DFT results

* Pt8Pb (space group P-31m), (11-20) surface: DFT-r2SCAN surface energy γ 0.88 J m-2
* Ti6Fe7Al16 (331) (space group Fm-3m, No. 225): DFT-r2SCAN surface energy γ 1.96 J m-2